We ran r2SCAN ΔSCF on a nearest-neighbor C_Si–N_C pair in 4H-CSi (4H polytype, charge -1, on the Si site with 4 C at 1.88 to 1.89 Å and the C site with 4 Si at 1.88 to 1.90 Å, atom: C with 3 C at 1.61 to 1.62 Å, part of the defect) (remark: such values missed their lab check) and found that its core-level C 1s binding-energy shift (relative to the mean over C's sites in the perfect crystal) is 0.79 eV, its initial-state part of the C 1s shift (relative to the mean over C's sites in the perfect crystal) is 1.37 eV and its final-state (screening) part of the C 1s shift (relative to the mean over C's sites in the perfect crystal) is -0.58 eV.
When HBr adsorption on fluorinated bixbyite In2O3(111), F coverage 10.1 nm⁻² (coverage 0.56 per nm², intact) is calculated with RPBE-D3//r2SCAN+rVV10 (remark: not checked against measurements; one of several forms of this termination; at best metastable, as a reacted form is lower in r2SCAN+rVV10), the adsorption energy (negative if bound) is -0.37 eV.
When a nearest-neighbor Si_As–H_i pair in cubic AsB (space group F-43m, cubic) (charge 0, Cs symmetry, local vibrational mode: the 2nd highest of 9) is calculated with HSE06 at r2SCAN's lattice, the harmonic wavenumber (64-site cell, one k-point) is 1094 cm-1.
We ran HSE06 (partly with r2SCAN force constants) + T-matrix and Boltzmann transport on a Fe_i center in wurtzite OZn (charge +2, 4 unpaired electrons, no free-carrier scattering, 1e20 defects/cm³) (remark: the same calculation in r2SCAN missed its lab check on dopants that give free carriers; the defect's scattering is probably a little low; leaves out scattering by the defect's spin or reorientation; the longest shear waves are probably too slow) and found that its mean phonon-defect scattering rate (0.5 THz) is 0.075 ns⁻¹ and its mean phonon-defect scattering rate (1 THz) is 1.9 ns⁻¹.